First-principles data

| compound | space group | system | method | remark | E$_{f}$ [eV atom⁻¹] |
|---|---|---|---|---|---|
| TiRhCu2Ni2 | Imm2 | - | r2SCAN meta-GGA | - | -0.23 |
| rhombohedral Ag1 Au1 In1 Pd2 | R3m | - | r2SCAN meta-GGA | - | -0.09 |
| orthorhombic Ag3 Co2 Ru3 | Amm2 | - | SCAN+rVV10 | doubtful: it includes the strain energy of another functional's geometry | 0.47 |
| YAgTeSe | P2/m | - | DFT (PBEsol) | - | -1.04 |
| cubic Ba2 Mo1 O6 Sr1 | Fm$\bar{3}$m | - | DFT (PBEsol) | - | -2.72 |
| hexagonal C1 In2 Mo2 | P6$_{3}$/mmc | - | DFT (PBEsol) | - | -0.07 |
| monoclinic Au1 Ca1 Cu1 Sn2 | P2/c | - | SevenNet-0 (machine-learned potential) | - | -0.42 |
| orthorhombic Co2 Fe1 Pd3 | Pmm2 | - | MACE-MPA-0 (machine-learned potential) | - | 0.00 |
| orthorhombic Pt5 Rh1 | Cmmm | - | PET-OMat-S (machine-learned potential) | - | -0.01 |
| ZrFe6P4 | P-6m2 | - | r2SCAN meta-GGA | - | -0.50 |
| orthorhombic As1 B4 N1 P2 | Pmm2 | - | r2SCAN+SOC | - | -0.19 |
| orthorhombic Lu1 Nb2 Sc1 Si2 | Ima2 | - | HSE06 hybrid DFT | - | -0.72 |
| Ba4Li8SnBiAs6 | I-42m | - | r2SCAN meta-GGA | - | -0.93 |
| Sc2YAlN4 | P4mm | - | DFT (PBEsol) | - | -1.67 |
| tetragonal Co1 Rh7 | I4/mmm | - | HSE06 hybrid DFT | doubtful: it includes the strain energy of another functional's geometry | -0.09 |
| WMoRe2Te8 | Imm2 | - | rev-vdW-DF2 | doubtful: two programs disagree under rev-vdW-DF2 | 0.04 |
| orthorhombic Al1 As1 P1 Sb1 | Pmm2 | - | MACE-MPA-0 (machine-learned potential) | - | -0.05 |
| Ta2Cr | I4/mmm | - | RPA@r2SCAN | - | 0.01 |
| CuCd2InS4 | Cm | - | DFT (PBEsol) | - | -0.55 |
| orthorhombic I4 Na2 Pb1 | Imma | Imma chemical order, 46% hetero-pairs | r2SCAN meta-GGA | - | -1.28 |
| tetragonal ordered Ti$_{0.75}$Zr$_{0.25}$O$_{2}$ | P$\bar{4}$2m | - | DFT (PBEsol) | doubtful | -3.17 |
| orthorhombic In5 Zn1 | Cmmm | - | r2SCAN meta-GGA | - | 0.07 |
| trigonal ordered Ga$_{0.5}$Al$_{1.5}$NP | P3m1 | - | SCAN | doubtful: it includes the strain energy of another functional's geometry | -0.64 |
| cubic Co4 Nb1 Ru1 | F$\bar{4}$3m | - | DFT (PBEsol) | - | -0.10 |